Calculated properties

According to hybrid DFT (HSE06), a neutral zinc antisite on the magnesium site (next to 8 Au and 4 Zn) in Mg₂PdAu₄Zn [P4/mmm, No. 123] (32-atom cell, from the pure elements) (remark: doubtful: it includes the strain energy of another functional's geometry) has a formation energy of 0.64 eV. At the PET-OMat-S (machine-learned potential) level, a neutral selenium antisite on the tellurium site in ordered ZnSe₀.₇₅Te₀.₂₅ [I4̄2m, No. 121] (32-atom cell, from the pure elements) shows a formation energy of -0.50 eV. According to DFT-PBEsol, a neutral silver antisite on the magnesium site in Ba₃MgAg₂ [P4/mmm, No. 123] (24-atom cell, from the pure elements) (remark: doubtful) has a formation energy of -0.06 eV. According to hybrid DFT (HSE06), a neutral In-on-Sb antisite (site 1 of 4) in In5AlAs2Sb4 [Pm] (24-atom cell, from the pure elements) (remark: doubtful: it includes the strain energy of another functional's geometry) has a formation energy of 1.93 eV. According to PET-MAD-S 1.6 (machine-learned potential), a neutral vacancy on the carbon sublattice (site 4 of 5) in NbSi₄C₅ [R3m, No. 160] (40-atom cell, from the pure elements) has a formation energy of 2.41 eV. At the HSE06+D3(BJ) level, the neutral zirconium self-interstitial in Pt₃ZrTeSe₇ [P3m1, No. 156] (36-atom cell, from the pure elements) (remark: doubtful: it includes the strain energy of another functional's geometry) shows a formation energy of -1.61 eV. According to r²SCAN+D3(BJ), a neutral vacancy on the aluminum sublattice (4-fold site) in Al₂NP [R3m, No. 160] (52-atom cell, from the pure elements) has a formation energy of 2.06 eV. According to LAK, neutral interstitial oxygen in SnSi₅C₆ [Pmm2, No. 25] (48-atom cell, from the pure elements) (remark: doubtful: it includes the strain energy of another functional's geometry) has a formation energy of 0.17 eV. According to r²SCAN+rVV10, a neutral antimony antisite on the arsenic site (site 2 of 3) in ordered InP₀.₁₂₅As₀.₃₇₅Sb₀.₅ [R3m, No. 160] (48-atom cell, from the pure elements) (remark: doubtful: it includes the strain energy of another functional's geometry) has a formation energy of 0.25 eV. According to DFT (r2SCAN), a neutral vacancy on the zirconium sublattice (8-fold site) in Zr₃RuFe₂ [P4/mmm, No. 123] (24-atom cell, from the pure elements) (remark: doubtful) has a formation energy of 3.41 eV. According to r²SCAN-L, a neutral vacancy on the tellurium sublattice (site 1 of 3) in ordered CdS₀.₂₅Te₀.₇₅ [R3m, No. 160] (32-atom cell, from the pure elements) (remark: doubtful: it includes the strain energy of another functional's geometry) has a formation energy of 2.61 eV. At the r²SCAN+D3(BJ) level, neutral interstitial hydrogen in barium yttrium oxide [Cmcm, No. 63] (28-atom cell, from the pure elements) shows a formation energy of 2.53 eV. At the mBEEF level, the neutral calcium self-interstitial in Ca₂Ni₂GaC [Immm, No. 71] (24-atom cell, from the pure elements) (remark: doubtful: it includes the strain energy of another functional's geometry) shows a formation energy of 2.89 eV. According to DFT-PBEsol, a neutral vacancy on the gold sublattice (site 2 of 2) in ScAuO₃ [Cmmm, No. 65] (30-atom cell, from the pure elements) has a formation energy of 3.92 eV. At the PET-OMat-S (machine-learned potential) level, a neutral P-on-Al antisite (site 1 of 6) in Al3NP2 [P3m1] (48-atom cell, from the pure elements) shows a formation energy of 1.83 eV. According to SCAN+rVV10, a neutral vacancy on the selenium sublattice in Pd₂AgSe₄ [Fd3̄m, No. 227] (56-atom cell, from the pure elements) (remark: doubtful: it includes the strain energy of another functional's geometry) has a formation energy of 1.43 eV. According to hybrid DFT (HSE06), a neutral titanium antisite on the hafnium site (site 2 of 2) in ordered Hf₀.₇₅Ti₀.₂₅N [P4/mmm, No. 123] (32-atom cell, from the pure elements) (remark: doubtful: it includes the strain energy of another functional's geometry) has a formation energy of 0.09 eV. According to hybrid DFT (HSE06), neutral interstitial carbon in RhPd₂In₄ [I4/mmm, No. 139] (28-atom cell, from the pure elements) (remark: doubtful: it includes the strain energy of another functional's geometry) has a formation energy of 4.32 eV. According to SevenNet-l3i5 (machine-learned potential), a neutral Rh vacancy (next to 6 Rh and 8 Sc) in Sc4Rh5In [P4/mmm] (40-atom cell, from the pure elements) has a formation energy of 2.19 eV. According to MACE-MPA-0 (machine-learned potential), a neutral sulfur antisite on the tellurium site in VSnS₃Te [P3m1, No. 156] (24-atom cell, from the pure elements) (remark: doubtful: it includes the strain energy of another functional's geometry) has a formation energy of -0.60 eV. According to hybrid DFT (HSE06), the neutral boron self-interstitial in Sc₂HfB₆ [P6/mmm, No. 191] (27-atom cell, from the pure elements) (remark: doubtful: it includes the strain energy of another functional's geometry) has a formation energy of 4.24 eV. At the hybrid DFT (HSE06) level, a neutral vacancy on the gold sublattice (10-fold site) in CaPd₄Au₈ [C2/m, No. 12] (26-atom cell, from the pure elements) (remark: doubtful: it includes the strain energy of another functional's geometry) shows a formation energy of 1.06 eV. At the DFT (r2SCAN) level, a neutral O interstitial in K3CoN6O12 [Fm-3] (44-atom cell, from the pure elements) shows a formation energy of 0.22 eV. At the DFT (r2SCAN) level, a neutral selenium antisite on the bismuth site (6-fold site) in laitakarite (Bi₄Se₂S) (28-atom cell, from the pure elements) (remark: doubtful: it includes the strain energy of another functional's geometry) shows a formation energy of 1.63 eV.